formula & symmetry & system & method & remark & energy relative to the Cm ordering with 46% unlike pairs [meV atom⁻¹] \\
\hline
triclinic InGaAl2Sb4 & P1, triclinic & P1 ordering, 58% unlike pairs & HSE06 & doubtful: it includes the strain energy of another functional's geometry & -0.755 \\